Calculated properties

When IrCuGa2 in Fm-3m is calculated with r²SCAN, the density is 12.01 g/cm³, the energy above competing phases is 166 meV/atom, the cohesive energy is 4.39 eV/atom and the states at Fermi level is 0.37 per eV per atom.
We ran r²SCAN on PaRu2Al in Fm-3m and found that its density is 11.13 g/cm³, its cohesive energy is 6.23 eV/atom and its states at Fermi level is 0.492 per eV per atom.
When Ca2BiI in R-3m is calculated with r²SCAN+rVV10, the density is 4.92 g/cm³, the energy above competing phases is 25 meV/atom and the cohesive energy is 3.46 eV/atom.
We ran r²SCAN+rVV10 on ZnIn2S4 in I-4 and found that its density is 4.25 g/cm³, its energy above competing phases is 30 meV/atom and its cohesive energy is 3.56 eV/atom. Measurements on ZnIn2S4 ((III)a layered polytype, R3m) find a density of 4.38 g/cm³.
We ran r²SCAN on TaGaSi in Fdd2 and found that its density is 10.07 g/cm³, its energy above competing phases is 76 meV/atom, its cohesive energy is 5.46 eV/atom and its states at Fermi level is 0.27 per eV per atom.
When GdAg7GaV7F48 in Cm is calculated with HSE, the calculated least direct gap is 1.74 eV.
We ran r²SCAN on Bi2NiO4 in P4/ncc and found that its energy of formation is -1.24 eV/atom.
When the (101) surface of TbPtGa in Pnma is calculated with r²SCAN, the adsorption energy of whole CH4 in r2SCAN is -0.27 eV.
When AuGe7V16O48 in P1 is calculated with r²SCAN+U, the energy of formation is -2.16 eV/atom.
We ran revTPSS on BiCuS in Pnma and found that its energy of formation is -0.05 eV/atom.
We ran r²SCAN on SrScGaSiO6 in P21/c and found that its volume is 12.5 Å³/atom.
When RbGaC9Te2 in Fmmm is calculated with r²SCAN, the volume is 19.4 Å³/atom.
When the Sc7TiAs8(100) surface in Fm-3m is calculated with r²SCAN, the adsorption energy of whole H2 in r2SCAN is -0.15 eV.
When Ba3PbSe4 in Pm-3m is calculated with DD-r²SCANH with spin-orbit coupling, the excess of the least direct gap over the band gap by DD-r2SCANH is 0.00 eV.
We ran r²SCAN on the Mn3FeCo4(110) surface in P4/mmm and found that its surface energy is 2.50 J/m2.
We ran r²SCAN on a neutral O vacancy in Sr2CrWO6 in I4/m (O-rich) and found that its defect formation energy is 5.76 eV.
We ran r²SCAN+rVV10 on GeS in Pmc2_1 and found that its energy of formation is -0.26 eV/atom. Experimentally, GeS (Pnma) has a formation enthalpy of -17 kcal/mol (298 K).
We ran r²SCAN+U on Cu3TiNb3O11 in R-3c and found that its calculated band gap is 1.40 eV.
We ran r²SCAN+rVV10 on Mg2CdZnTe4 in P-42m and found that its net moment is 0.00 μB/atom.
When Ca10AgO2(PO4)6 in P-3 is calculated with r²SCAN, the net moment is 0.00 μB/atom.
When the ZrGe8Si3Se24(001) surface in C2 is calculated with r²SCAN+rVV10, the surface energy is 0.55 J/m2.
We ran r²SCAN+rVV10 on GaVI2Br in Cmcm and found that its largest atomic moment is 2.45 μB, its magnetisation is 0.00 T and its lead of parallel spins over the best other order is -86 meV per magnetic atom.
When Na2Sr4(O2)5 in C2/c is calculated with r²SCAN, the shear modulus is 24 GPa and the Young's modulus is 64 GPa.
We ran r²SCAN+rVV10 on ordered Sc0.25Al0.75N in Cm and found that its volume is 11.3 Å³/atom.
When Li2CrO4 in R-3 is calculated with r²SCAN+U, the bulk modulus is 50 GPa.
We ran r²SCAN+rVV10 on the RbK2NaMg6Sn2O12(001) surface in Cmcm and found that its semilocal electron affinity is -2.84 eV and its semilocal ionisation energy is 1.28 eV.
When anticotunnite Li2O is calculated with r²SCAN, the density is 2.19 g/cm³, the energy above competing phases is 89 meV/atom and the cohesive energy is 3.89 eV/atom. Experimentally, Li2O (CaF2 type, Fm-3m) has a density of 2.013 g/cm³. Experimentally, Li2O (Fm-3m) has a cohesive energy of 278.83 kcal/mol (single crystal, atomization enthalpy at 298.15 K).
We ran HSE06+D3 on NiSnSi2As4 in I-42m and found that its density is 5.27 g/cm³.
When Cu2Se in P4_32_12 is calculated with r²SCAN, the density is 6.98 g/cm³, the energy above competing phases is 64 meV/atom and the cohesive energy is 3.53 eV/atom. As measured, Cu2Se (cubic C1, Fm-3m) has a density of 6.84 g/cm³. As measured, Cu2Se (phase not stated) has a cohesive energy of 3.34 eV per atom (heats of formation).
We ran HSE on Cu6PtO8 in P2/m and found that its calculated band gap is 0.00 eV.
When Ca4SiTe2 in I-42d is calculated with HSE, the calculated least direct gap is 1.77 eV and the calculated band gap with spin-orbit coupling is 1.55 eV.
When CaHg2 in P6/mmm is calculated with r²SCAN, the volume is 25.2 Å³/atom.